Simulation summary

PBEsol predicts that Al6P5As (P3m1) (3 GPa) has a theoretical E_g (direct) of 2.074 eV.